Compound; Symmetry; Case; Functional; Remark; Result
tetragonal lutetium bismuth oxide (LuBiO4); I41/a, #88; -; HSE06; -; calculated smallest direct gap 2.526 eV
tetragonal intermetallic Al5PtNi2; I4/mmm, #139; at the lattice parameters of Fe5PtNi2; PBEsol; -; density of states within about 0.2 eV of the Fermi level 0.186 states/eV per atom
CrFe3Se4; P-43m; -; PBEsol; doubtful; net moment 0.98 μB/atom
CoPd3; P4/nmm; -; PBEsol; -; "density of states within about 0.2 eV of the Fermi level 1.427 states/eV per atom; spin polarisation near the Fermi level -28.32 %; shear modulus (Hill average) 73.61 GPa; Young's modulus (Hill average) 197.7 GPa; elastic constant C11 348.6 GPa; elastic constant C12 107.6 GPa"
orthorhombic Ga4N3P; Amm2, #38; -; PBEsol; -; energy of formation -0.34 eV/atom
orthorhombic tantalum nickel silicide (TaNiSi); Pnma, #62; -; GAM; -; density of states within about 0.4 eV of the Fermi level 0.564 states/eV per atom
cubic Kr; Fm-3m, #225; -; MACE-MPA-0+D3(BJ) (machine-learned potential); -; volume 49.0 Å³/atom
monoclinic PdGeSe4; P2/m, #10; -; r2SCAN+D3(BJ); -; energy of formation -0.27 eV/atom